First-principles data

Q: What does DFT-r2SCAN give for KNaCu₂S₂ (Imm2)?
A: The volume is 19.8 Å³/atom.